DFT results

crystal; system; functional; remark; ¹⁴N Fermi contact hyperfine constant [MHz]; axial part b of the ¹⁴N hyperfine interaction (A∥ = a_iso + 2b) [MHz]; ¹⁴N quadrupole coupling constant e²qQ/h [MHz]; Voronoi atomic spin population ρ [electrons]
2H-AlN; zirconium–hafnium complex (Zr_{Al}–Hf_{Al}), charge 0, spin 1, about Cs symmetry, nucleus: N with 2 Al at 1.82 Å, 1 Hf at 2.10 Å and 1 Zr at 2.11 Å, 2.11 Å from the atom with the most spin; DD-PBE0 on HSE06 geometries; the ground state is unsure; -1.99; -1.13; -0.64; 0.118
cubic BN; silicon–silicon complex (Si_{B}–Si_{B}), charge +1, spin 1/2, about C2v symmetry, nucleus: N with 4 B at 1.57 to 1.59 Å, 2.98 Å from the atom with the most spin, mean of 2 alike; DD-PBE0 on HSE06 geometries; -; 9.54; 0.21; 0.32; 0.003